DFT results

With RPBE//rev-vdW-DF2, we obtain for atomic fluorine adsorbed as a layer on Ru(0001) (supercell area of 1.02 nm²) (remark: at best metastable in rev-vdW-DF2; a forced packing, past saturation) an average formation energy per adsorbed species at 21.6 per square nanometre, relative to F$_{2}$ in the gas phase of -1.41 eV.

With rev-vdW-DF2, we obtain for an adlayer of atomic N on Co/Si-terminated CoSi2(110) (1.21 nm² cell) (remark: not checked against measurements; the surface itself rearranges; lies above a mixture of thinner and denser layers in rev-vdW-DF2) an average formation energy per adsorbed species at 7.4 per square nanometre, relative to N$_{2}$ in the gas phase of -0.33 eV.

With RPBE//rev-vdW-DF2, we obtain for an adlayer of atomic Cl on Mo(110) (1.12 nm² cell) an average formation energy per adsorbed species at 10.7 per square nanometre, relative to Cl$_{2}$ in the gas phase of -1.97 eV, an average formation energy per adsorbed species at 11.6 per square nanometre, relative to Cl$_{2}$ in the gas phase of -1.71 eV and an average formation energy per adsorbed species at 12.5 per square nanometre, relative to Cl$_{2}$ in the gas phase of -1.54 eV.

Calculations on (CH$_{3}$)$_{3}$CN/t-MoSi$_{2}$(112), Si-terminated surface (supercell area of 1.65 nm²) with r²SCAN+rVV10//rev-vdW-DF2 (remark: not checked against measurements; the surface itself rearranges) yield a coverage-dependent average formation energy per adsorbate, θ = 4.2 nm⁻², relative to CH$_{4}$, NH$_{3}$ and H$_{2}$ in the gas phase of 3.01 eV.

With RPBE//rev-vdW-DF2, we obtain for an overlayer of CHC on the TiSi$_{2}$(131) slab terminated by both Si and Ti atoms (Strukturbericht C54, bulk axes a < b < c) (supercell area of 1.11 nm²) (remark: not checked against measurements) an adsorbate formation energy averaged over the layer, 0.9 nm⁻², with chemical potentials set by CH$_{4}$(g) and H$_{2}$(g) of 3.16 eV, an adsorbate formation energy averaged over the layer, 1.8 nm⁻², with chemical potentials set by CH$_{4}$(g) and H$_{2}$(g) of 3.15 eV, an adsorbate formation energy averaged over the layer, 2.7 nm⁻², with chemical potentials set by CH$_{4}$(g) and H$_{2}$(g) of 3.26 eV, an adsorbate formation energy averaged over the layer, 4.5 nm⁻², with chemical potentials set by CH$_{4}$(g) and H$_{2}$(g) of 3.43 eV and an adsorbate formation energy averaged over the layer, 5.4 nm⁻², with chemical potentials set by CH$_{4}$(g) and H$_{2}$(g) of 3.53 eV.

Calculations on an adlayer of RhCp on Rh(211) (supercell area of 1.78 nm²) with r²SCAN+rVV10//rev-vdW-DF2 (remark: not checked against measurements; the slab's lower magnetic state isn't used) yield an adlayer formation energy per adsorbate at 4.5/nm², with bulk Rh, gaseous CH$_{4}$ and gaseous H$_{2}$ as reference states of 5.31 eV.

With rev-vdW-DF2, we obtain for a layer of surface-bound methylcyclopentadienyl groups on (111)-oriented iridium (supercell area of 1.61 nm²) (remark: not checked against measurements) an adsorbate formation energy averaged over the layer, 0.6 nm⁻², with chemical potentials set by CH$_{4}$(g) and H$_{2}$(g) of 4.04 eV, an adsorbate formation energy averaged over the layer, 1.2 nm⁻², with chemical potentials set by CH$_{4}$(g) and H$_{2}$(g) of 4.15 eV, an adsorbate formation energy averaged over the layer, 1.9 nm⁻², with chemical potentials set by CH$_{4}$(g) and H$_{2}$(g) of 4.23 eV, an adsorbate formation energy averaged over the layer, 2.5 nm⁻², with chemical potentials set by CH$_{4}$(g) and H$_{2}$(g) of 4.32 eV and an adsorbate formation energy averaged over the layer, 3.1 nm⁻², with chemical potentials set by CH$_{4}$(g) and H$_{2}$(g) of 4.93 eV.

Calculations on the (110) facet of CoAl, Al/Co-terminated, with adsorbed Al(CH$_{3}$) (supercell area of 0.91 nm²) with rev-vdW-DF2 (remark: not checked against measurements; at best metastable in rev-vdW-DF2; a forced packing, past saturation) yield an adlayer formation energy per adsorbate at 11.0/nm², with bulk Al, gaseous CH$_{4}$ and gaseous H$_{2}$ as reference states of -0.04 eV.

With rev-vdW-DF2, we obtain for Ni/Si-terminated NiSi(111) with an adlayer of N atoms (supercell area of 1.16 nm²) (remark: not checked against measurements; the surface itself rearranges; at best metastable in rev-vdW-DF2; lies above a mixture of thinner and denser layers in rev-vdW-DF2; may be far too high, as forms that rebuild the surface were set aside) an average formation energy per adsorbed species at 13.0 per square nanometre, relative to N$_{2}$ in the gas phase of -0.47 eV.

Calculations on surface-bound SiCl on the (0001) facet of cobalt (supercell area of 0.85 nm²) with rev-vdW-DF2 (remark: not checked against measurements; at best metastable in rev-vdW-DF2; a forced packing, past saturation) yield a coverage-dependent average formation energy per adsorbate, θ = 11.8 nm⁻², relative to SiH$_{4}$, HCl and H$_{2}$ in the gas phase of -1.41 eV and a coverage-dependent average formation energy per adsorbate, θ = 12.9 nm⁻², relative to SiH$_{4}$, HCl and H$_{2}$ in the gas phase of -1.01 eV.

With RPBE//rev-vdW-DF2, we obtain for surface-bound (CH$_{3}$)$_{3}$CN on the (110) facet of tungsten (supercell area of 1.78 nm²) (remark: not checked against measurements; the surface itself rearranges; a forced packing, past saturation) a coverage-dependent average formation energy per adsorbate, θ = 4.5 nm⁻², relative to CH$_{4}$, NH$_{3}$ and H$_{2}$ in the gas phase of 4.07 eV and a coverage-dependent average formation energy per adsorbate, θ = 5.1 nm⁻², relative to CH$_{4}$, NH$_{3}$ and H$_{2}$ in the gas phase of 4.75 eV.

With r²SCAN+rVV10//rev-vdW-DF2, we obtain for an adlayer of atomic Al on Al/Ni-terminated NiAl(110) (0.94 nm² cell) (remark: not checked against measurements) a mean formation energy per adsorbate at 1.1 per nm², against Al(s) of 0.28 eV and a mean formation energy per adsorbate at 12.8 per nm², against Al(s) of -0.32 eV.